{"formula": "Zn3SSe2", "sg": "No. 186", "case": "S_Se× (site 1 of 2), 36-atom cell", "xc": "HSE06@PBE", "computed maximum bandgap in the neighbourhood of the Fermi energy [eV]": 2.297, "computed energy of the lowest unoccupied state relative to the highest occupied state [eV]": 2.297}